First-principles data

We ran DFT (PBEsol) on an ultrathin sheet of WSeTe (biaxially strained in plane by +2%) (remark: doubtful) and found that its IP is 5.39 eV. We ran DFT (PBEsol) on ordered NiZnSb0.5As0.5 (space group P4mm) (uniaxially strained by -1% along [001]) (remark: without LO-TO splitting) and found that its highest phonon wavenumber at q = 0 (without LO–TO splitting) is 240 1/cm. We ran DFT (PBE) on Mg5Zn2O7 (space group C2/m) ((100)-plane biaxial strain: +3%, cell clamped out of plane) and found that its average nearest-neighbor distance is 2.150 angstrom, its d_min(O–first shell) is 2.129 angstrom and its longest O–X distance (X = first-shell neighbor) is 2.213 angstrom. We ran DFT (PBE) on Sr6Ru2ZnO12 (space group C2/m) (pressure: 3 GPa) and found that its lattice parameter a is 16.50 angstrom, its unit-cell edge length b is 5.497 angstrom, its lattice parameter c is 6.924 angstrom, its theoretical density is 5.677 g/cm^3, its average nearest-neighbor distance is 2.104 angstrom and its d_min(Ru–first shell) is 1.891 angstrom.